NbTa3Ru2 (space group Amm2) by PBEsol (remark: doubtful: the cell and its end members may not have kept one structure) → energy of mixing from NbTa5 and NbRu5 in the Cmmm structure -249.0 meV/atom